Computed values

compound; system; method; remark; result
gaseous InMe2(NEtMe); name: (ethylmethylamido)dimethylindium; G0W0@ωB97X-D3(BJ)//ωB97X-D3(BJ); not checked against measurements; "binding energy of occupied level 14 counted down from the HOMO, degenerate levels counted once 21.6 eV; binding energy of occupied level 15 counted down from the HOMO, degenerate levels counted once 23.3 eV; binding energy of occupied level 16 counted down from the HOMO, degenerate levels counted once 23.7 eV; binding energy of occupied level 17 counted down from the HOMO, degenerate levels counted once 23.8 eV; binding energy of occupied level 18 counted down from the HOMO, degenerate levels counted once 23.8 eV; binding energy of occupied level 19 counted down from the HOMO, degenerate levels counted once 26.9 eV"
gaseous GaF3(NHMe2); name: (dimethylamine)trifluorogallium; G0W0@ωB97X-D3(BJ)//ωB97X-D3(BJ); not checked against measurements; "binding energy of occupied level 14 counted down from the HOMO, degenerate levels counted once 26.9 eV; binding energy of occupied level 15 counted down from the HOMO, degenerate levels counted once 30.6 eV; binding energy of occupied level 16 counted down from the HOMO, degenerate levels counted once 35.1 eV"